Calculated properties

## Sr₅Ti₂N₆ [C2/c]
HSE06+D3 results
E_f: -1.23 eV/atom

## AgZn2InTe4 [I-42m]
perturbation theory (r2SCAN) results
electronic dielectric constant supplied to AMSET: 8.7

## alpha-FeSO₄ [Cmcm]
Boltzmann equation in the hybrid HSE06 results
fraction of the lattice thermal conductivity due to wave-like tunneling at 300 K with the HSE06 hybrid functional: 7.30 %
mean relative phonon linewidth at 300 K (HSE06): 2.7 %

## half-Heusler MgPdSb [F-43m], (211) surface
DFT-PBEsol results
surface energy per unit area: 1.06 J m⁻²

## Cu₁₀In₇ [C2/m]
DFT-r2SCAN results
median-to-maximum ratio of the plasma frequencies along the three principal axes: 0.91
α_sol (flat surface): 28 %
visible light transmittance of a film 200 nm thick: 0.00 %
plasmonic quality factor −ε_1/ε_2 at 555 nm: 0.51
spectral reflectance at 555 nm: 66 %
555 nm reflectivity contrast between light polarizations: 4 points

## SrGe(BO₃)₂ [R3̄]
DFT-r2SCAN results
shear modulus μ: 63 GPa
elastic modulus: 163 GPa

## MgMnGe₂O₆ [C2/c]
DFT-HSE06 results
remark: without scattering by spins
lattice thermal conductivity κ_a at 300 K (Boltzmann transport, HSE06 hybrid functional): 5.63 W m-1 K-1
bb component of the lattice thermal conductivity tensor at 300 K (BTE with HSE06 force constants): 5.52 W m-1 K-1
c-axis κ_l at T = 300 K obtained by solving the BTE at the HSE06 level: 8.00 W m-1 K-1
isotopically pure mean κ_L at 300 K (HSE06, BTE): 6.67 W m-1 K-1
κ_L along the highest-κ_L direction (BTE, HSE06, 300 K): 9.44 W m-1 K-1

## Bi3Te2Se2 [R-3m]
HSE06, intrinsic part, bands filled at 300 K results
intrinsic spin Hall conductivity calculated with HSE06: 103 ħ/e S/cm
HSE06 spin Hall conductivity with spin polarization parallel to the spin current: 4 ħ/e S/cm

## Y₂CuGaGe₂ [Pmm2]
DFT-r2SCAN results
line resistivity at 8 nm linewidth and 300 K (square cross-section, r2SCAN with any spin-orbit coupling correction): 47.8 μΩ·cm
electron Drude lifetime τ_D at T = 300 K from r2SCAN, with spin–orbit correction if any: 8.3 fs
phonon contribution to the resistivity at 77 K from Ziman's formula with the r2SCAN functional and any spin-orbit coupling (SOC) correction: 7.93 μΩ·cm
unscreened plasma frequency ω_p from the r²SCAN functional: 3.75 eV
r2SCAN phonon-limited temperature coefficient of resistivity α at 300 K with any correction for spin-orbit coupling: 0.350 % per K
r2SCAN electrical resistivity anisotropy ratio (max/min, including any SOC correction): 1.77

## Ho₂SnI₂ [R3̄m]
a fit to the RPA's screening (on r2SCAN's bands) results
inverse screening radius: 1.14 Å⁻¹

## 2H-WTe₂
DFT-HSE06 results
assured electron density-of-states effective mass (HSE06): 1.47 m₀

## BiMg₂MnO₆ [P1], temperature: 300, mass of: Bi, mass: 121.8
Boltzmann equation in r2SCAN+U, with Bi's mass set to 121.8 results
mean phonon Γ/ω at 300 K (r2SCAN+U BTE, atomic mass of one species altered): 1.40 %
relative coherence contribution to the lattice thermal conductivity at 300 K (BTE, r2SCAN+U, mass of one element modified): 3.00 %
four-phonon scattering fraction for heat-carrying phonons at 300 K (BTE, r2SCAN+U, one element's mass changed): 4.0 %
Λ_50 at 300 K (phonon BTE, r2SCAN+U, mass of one element changed): 55.4 nm

## Sb₄Te₃ [R3̄m]
r2SCAN+rVV10 results
shear modulus μ: 22 GPa
elastic modulus: 54 GPa

## Ir₂ZrSi [Cmcm], (010) slab
DFT-r2SCAN results
workfunction: 3.69 eV

## Ca₆Rh₂In [Immm]
DFT-r2SCAN results
maximum local magnetic moment: 0.06 μ_B
magnetization: 0.00 T
magnitude of the spin polarisation P at the Fermi energy: 0.00 %

## eta2-CuAl [C2/m]
DFT-r2SCAN results
theoretical electronic band gap: 0.00 eV
measured: band gap = 0 eV (metallic, no gap)